DFT results

We ran transition-state theory on r2SCAN+rVV10 on the reaction O-H* + Ru(EtCp)(dmpd) → O-Ru(dmpd)* + EtCpH (Ru(EtCp)(dmpd) = (2,4-dimethylpentadienyl)(ethylcyclopentadienyl)ruthenium) on model SiOCH: methylated a-SiO2, 2.8 Si-CH3 nm⁻², 1.4 OH nm⁻² (in-plane cell area 1.45 nm², pressure of the gas 10 Pa) (remark: this method missed its lab check on sticking probabilities; one patch of a glass that a learned potential made; the slab may have a lower form) and found that its log10 of the site-normalized net reaction rate in s⁻¹ at 250 °C, with competing channels neglected is -13.4, its log10 of the site-normalized net reaction rate in s⁻¹ at 350 °C, with competing channels neglected is -10.7 and its log10 of the site-normalized net reaction rate in s⁻¹ at 450 °C, with competing channels neglected is -8.8.
When the reaction Ru(EtCp)2 → C14H17Ru* + H* (by C-H scission; Ru(EtCp)2 = bis(ethylcyclopentadienyl)ruthenium) at a full inhibitor layer of FC6H4NH2 (bound by FC6H4NH2 → C6H5NF* + ½ H2; 2.5 per nm²), less one molecule per cell, on clean Ru(0001) surface (in-plane cell area 1.57 nm², pressure of the gas 10 Pa) is calculated with transition-state theory on optB88-vdW//r2SCAN+rVV10 (remark: not checked against measurements; assumes that the H is carried off; with estimated vibrations), the log10 of the site-normalized net reaction rate in s⁻¹ at 150 °C, with competing channels neglected is 4.2, the log10 of the site-normalized net reaction rate in s⁻¹ at 250 °C, with competing channels neglected is 3.8 and the log10 of the site-normalized net reaction rate in s⁻¹ at 350 °C, with competing channels neglected is 3.1.
We ran transition-state theory on optB88-vdW//r2SCAN+rVV10 on the reaction Hf(NMe2)4 → C8H23HfN4* + H* (by C-H scission, on the surface's metal atoms; Hf(NMe2)4 = tetrakis(dimethylamido)hafnium) at a full inhibitor layer of aniline (bound by aniline → C6H6N* + ½ H2; 3.5 per nm²) on W(110) with a (2×1) overlayer of 0.5 ML O in threefold hollow sites (in-plane cell area 1.70 nm², pressure of the gas 10 Pa) (remark: not checked against measurements; a product has no bond to the surface, and might desorb; assumes that the H is carried off; with estimated vibrations) and found that its log10 of the site-normalized net reaction rate in s⁻¹ at 150 °C, with competing channels neglected is -19.1, its log10 of the site-normalized net reaction rate in s⁻¹ at 250 °C, with competing channels neglected is -16.9 and its log10 of the site-normalized net reaction rate in s⁻¹ at 350 °C, with competing channels neglected is -15.3.
We ran transition-state theory on rev-vdW-DF2//r2SCAN+rVV10 on the reaction Si-H* + MoOCl4 → Si-(MoOCl4·H)* on Si(100)(2×1) saturated with one NH2/H pair per dimer (all NH2 on one side of the row) (in-plane cell area 1.18 nm², pressure of the gas 10 Pa) (remark: this method missed its lab check on sticking probabilities; an electron probably moves on adsorption; the product can fall back, so it assumes a further step that takes 1 s; with estimated vibrations) and found that its log10 of the site-normalized net reaction rate in s⁻¹ at 150 °C, with competing channels neglected is -7.6, its log10 of the site-normalized net reaction rate in s⁻¹ at 250 °C, with competing channels neglected is -7.8, its log10 of the site-normalized net reaction rate in s⁻¹ at 350 °C, with competing channels neglected is -8.9 and its log10 of the site-normalized net reaction rate in s⁻¹ at 450 °C, with competing channels neglected is -9.7.
We ran transition-state theory on HSE06-D3(BJ)//r2SCAN+rVV10 on the reaction C8H18O3P* + H2O → OctPO3H2 + OH* at a full inhibitor layer of octylphosphonic acid (bound by OctPO3H2 + OH* → PC8H17O3* + H* + H2O; 5.0 per nm²) on a-HfO2 with an OH site density of 6.7 sites/nm² (in-plane cell area 1.19 nm², pressure of the gas 10 Pa) (remark: r2SCAN+rVV10 missed its lab check on layers' densities and losses; a higher saddle may lie on the way; an unconfirmed saddle; one patch of a glass that a learned potential made; other bonds change too; the loss may only thin the layer; the top comes before the co-reactant splits; with estimated vibrations) and found that its log10 of the site-normalized net reaction rate in s⁻¹ at 150 °C, with competing channels neglected is -11.1, its log10 of the site-normalized net reaction rate in s⁻¹ at 250 °C, with competing channels neglected is -7.1, its log10 of the site-normalized net reaction rate in s⁻¹ at 350 °C, with competing channels neglected is -4.5 and its log10 of the site-normalized net reaction rate in s⁻¹ at 450 °C, with competing channels neglected is -2.7.
We ran transition-state theory on r2SCAN+rVV10 on the reaction MoCl5 → MoCl4* + Cl* at a full inhibitor layer of butanoic acid (bound by nPrCOOH → C4H7O2* + ½ H2; 5.6 per nm²) on TiN(100) (clean surface) (in-plane cell area 1.78 nm², pressure of the gas 10 Pa) (remark: not checked against measurements; a product has no bond to the surface, and might desorb; an unconfirmed saddle; each molecule is taken to wait as the bound ion; the adsorbed precursor is ionized, so this holds only at about one per cell; the product can fall back, so it assumes a further step that takes 1 s; with estimated vibrations) and found that its log10 of the site-normalized net reaction rate in s⁻¹ at 250 °C, with competing channels neglected is -20.5, its log10 of the site-normalized net reaction rate in s⁻¹ at 400 °C, with competing channels neglected is -16.8 and its log10 of the site-normalized net reaction rate in s⁻¹ at 550 °C, with competing channels neglected is -16.3.
When the reaction MoOF3* + H2 → MoHF3(OH)* on wurtzite CoO(0001) with 5.7 bridging OH per nm² (a model of cobalt's native oxide), carrying the product of MoOF4 → MoOF3* + F* (in-plane cell area 1.40 nm², pressure of the gas 10 Pa) is calculated with transition-state theory on r2SCAN+rVV10 (remark: not checked against measurements; the precursor's own reaction is doubtful; the product can fall back, so it assumes a further step that takes 1 s; with estimated vibrations), the log10 of the site-normalized net reaction rate in s⁻¹ at 150 °C, with competing channels neglected is -20.7, the log10 of the site-normalized net reaction rate in s⁻¹ at 250 °C, with competing channels neglected is -18.8, the log10 of the site-normalized net reaction rate in s⁻¹ at 350 °C, with competing channels neglected is -17.5 and the log10 of the site-normalized net reaction rate in s⁻¹ at 450 °C, with competing channels neglected is -16.6.
When the reaction Mo(MeCp)(CO)(NO)* + H2 → MoH(MeCp)(CO)(NO)* + H* (with that H on an atom that held the fragment, with further changes of bonds) on amorphous MoO3 with 4.1 OH per nm² (a model of molybdenum's native oxide), carrying the product of Mo(MeCp)(CO)2(NO) → Mo(MeCp)(CO)(NO)* + CO (in-plane cell area 1.46 nm², pressure of the gas 10 Pa) is calculated with transition-state theory on HSE06-D3(BJ)//r2SCAN+rVV10 (remark: not checked against measurements; a spin crossing wasn't calculated; its electronic state is in doubt; one patch of a glass that a learned potential made; other bonds change too; the precursor's own reaction is doubtful; the product can fall back, so it assumes a further step that takes 1 s), the log10 of the site-normalized net reaction rate in s⁻¹ at 150 °C, with competing channels neglected is -8.7, the log10 of the site-normalized net reaction rate in s⁻¹ at 250 °C, with competing channels neglected is -6.5, the log10 of the site-normalized net reaction rate in s⁻¹ at 350 °C, with competing channels neglected is -5.3 and the log10 of the site-normalized net reaction rate in s⁻¹ at 450 °C, with competing channels neglected is -5.8.
We ran transition-state theory on rev-vdW-DF2//r2SCAN+rVV10 on the reaction Si(NCO)4 → Si(NCO)3* + NCO* at a full inhibitor layer of butanethiol (bound by BuSH → C4H9S* + ½ H2; 6.1 per nm²), less one molecule per cell, on bare Cu(111) (1.48 nm² cell, gas at 10 Pa) (remark: not checked against measurements; a higher saddle may lie on the way; from a constrained structure, not a true saddle; the product can fall back, so it assumes a further step that takes 1 s; with estimated vibrations) and found that its log10 of the site-normalized net reaction rate in s⁻¹ at 150 °C, with competing channels neglected is -32.6, its log10 of the site-normalized net reaction rate in s⁻¹ at 250 °C, with competing channels neglected is -29.2 and its log10 of the site-normalized net reaction rate in s⁻¹ at 350 °C, with competing channels neglected is -26.8.
When the reaction C4H11O3Si* + H2 → Si(nBu)(OH)3 + H* at a full inhibitor layer of butyltrihydroxysilane (bound by Si(nBu)(OH)3 + NH2* → SiC4H11O3* + NH3; 3.4 per nm²) on a-Si3N4 surface bearing 4.3 NH2 groups and 4.3 NH groups per nm² (in-plane cell area 1.16 nm², pressure of the gas 10 Pa) is calculated with transition-state theory on HSE06-D3(BJ)//r2SCAN+rVV10 (remark: r2SCAN+rVV10 missed its lab check on layers' densities and losses; its edge-sharing tetrahedra may be unusually reactive; one patch of a glass that a learned potential made; the slab has a lower form), the log10 of the site-normalized net reaction rate in s⁻¹ at 150 °C, with competing channels neglected is -31.7, the log10 of the site-normalized net reaction rate in s⁻¹ at 250 °C, with competing channels neglected is -25.2, the log10 of the site-normalized net reaction rate in s⁻¹ at 350 °C, with competing channels neglected is -20.8 and the log10 of the site-normalized net reaction rate in s⁻¹ at 450 °C, with competing channels neglected is -17.6.
When the reaction MoO2Cl2 → MoOCl2* + O* at a full inhibitor layer of aniline (bound by aniline → C6H6N* + ½ H2; 3.9 per nm²) on uncovered cubic TaN(100) in a distorted form (in-plane cell area 1.54 nm², pressure of the gas 10 Pa) is calculated with transition-state theory on rev-vdW-DF2//r2SCAN+rVV10 (remark: not checked against measurements; from a constrained structure, not a true saddle; its electronic state is in doubt; other bonds change too; the adsorbed precursor is ionized, so this holds only at about one per cell; the ideal slab's distortion is peculiar to this cell; with estimated vibrations), the log10 of the site-normalized net reaction rate in s⁻¹ at 250 °C, with competing channels neglected is 3.3, the log10 of the site-normalized net reaction rate in s⁻¹ at 400 °C, with competing channels neglected is 1.1 and the log10 of the site-normalized net reaction rate in s⁻¹ at 550 °C, with competing channels neglected is -1.8.
We ran transition-state theory on r2SCAN+rVV10 on the reaction [C4H10O3P]* + Ru(tmm)(CO)3 → [C4H10O3P]Ru(tmm)(CO)2* + CO (Ru(tmm)(CO)3 = tricarbonyl(trimethylenemethane)ruthenium) at a full inhibitor layer of butylphosphonic acid (bound by BuPO3H2 → PC4H10O3* + ½ H2; 5.4 per nm²), less one molecule per cell, on clean Co(0001) surface (in-plane cell area 1.47 nm², pressure of the gas 10 Pa) (remark: not checked against measurements; a spectator ligand has slipped on or left its metal; an unconfirmed saddle; other bonds change too; the top may be a constrained point on the way into the layer; with estimated vibrations) and found that its log10 of the site-normalized net reaction rate in s⁻¹ at 150 °C, with competing channels neglected is -32.9, its log10 of the site-normalized net reaction rate in s⁻¹ at 250 °C, with competing channels neglected is -26.9 and its log10 of the site-normalized net reaction rate in s⁻¹ at 350 °C, with competing channels neglected is -22.8.
We ran transition-state theory on r2SCAN+rVV10 on the reaction Ru(EtCp)2 → C14H17Ru* + H* (by C-H scission, on the surface's metal atoms; Ru(EtCp)2 = bis(ethylcyclopentadienyl)ruthenium) at a full inhibitor layer of (dimethylamino)trimethylsilane (bound by SiMe3(NMe2) → SiC3H9* + C2H6N*; 1.1 per nm²) on Mo(110), with half a layer of O in threefold hollows (2×1) (1.82 nm² cell, gas at 10 Pa) (remark: not checked against measurements; an unconfirmed saddle; assumes that the H is carried off; the inhibitors move aside, over an unknown barrier; with estimated vibrations) and found that its log10 of the site-normalized net reaction rate in s⁻¹ at 150 °C, with competing channels neglected is -4.4, its log10 of the site-normalized net reaction rate in s⁻¹ at 250 °C, with competing channels neglected is -3.7 and its log10 of the site-normalized net reaction rate in s⁻¹ at 350 °C, with competing channels neglected is -3.3.
We ran transition-state theory on ωB97M-V//r2SCAN+rVV10 on the reaction [C6H6N]* + HfCl4 → Cl* + [C6H6N]HfCl3 at a full inhibitor layer of aniline (bound by aniline → C6H6N* + H*; 2.7 per nm²), less one molecule per cell, on bare amorphous Al2O3 surface (in-plane cell area 1.11 nm², pressure of the gas 10 Pa) (remark: not checked against measurements; from a constrained structure, not a true saddle; one patch of a glass that a learned potential made; the products lie above the transition state; with estimated vibrations) and found that its log10 of the site-normalized net reaction rate in s⁻¹ at 150 °C, with competing channels neglected is -8.5, its log10 of the site-normalized net reaction rate in s⁻¹ at 250 °C, with competing channels neglected is -3.4 and its log10 of the site-normalized net reaction rate in s⁻¹ at 350 °C, with competing channels neglected is -0.6.
We ran transition-state theory on optB88-vdW//r2SCAN+rVV10 on the reaction Mo(NtBu)2(NMe2)2 → Mo(NtBu)2(NMe2)* + NMe2* (Mo(NtBu)2(NMe2)2 = bis(tert-butylimido)bis(dimethylamido)molybdenum) on disordered RuO2 layer on Ru(0001), with 3.8 OH per nm² (a model of ruthenium's native oxide) (1.57 nm² cell, gas at 10 Pa) (remark: r2SCAN+rVV10 missed its lab check on sticking probabilities; a structure isn't fully relaxed; includes a change of the surface's moments; its electronic state is in doubt; one patch of a glass that a learned potential made; the product can fall back, so it assumes a further step that takes 1 s; with estimated vibrations) and found that its log10 of the site-normalized net reaction rate in s⁻¹ at 150 °C, with competing channels neglected is -9.0, its log10 of the site-normalized net reaction rate in s⁻¹ at 250 °C, with competing channels neglected is -5.3, its log10 of the site-normalized net reaction rate in s⁻¹ at 350 °C, with competing channels neglected is -4.3 and its log10 of the site-normalized net reaction rate in s⁻¹ at 450 °C, with competing channels neglected is -3.8.